Calculated properties

OH-terminated amorphous SiO2 (4.1 OH nm⁻²), reaction O-H* + HfCl4 → O-HfCl3* + HCl at a full inhibitor layer of methanesulfonic acid (bound by MeSO3H + OH* → CH3SO3* + H2O; 3.4 per nm²), 10 Pa gas pressure, 1.45 nm² cell by transition-state theory on ωB97M-V//r²SCAN+rVV10 (remark: not checked against measurements; one patch of a glass that a learned potential made; the slab has a lower form; with estimated vibrations) → log10 of the net rate per site in s⁻¹, ignoring competing reactions (150 °C) -6.2, log10 of the net rate per site in s⁻¹, ignoring competing reactions (250 °C) -3.0, log10 of the net rate per site in s⁻¹, ignoring competing reactions (350 °C) -2.5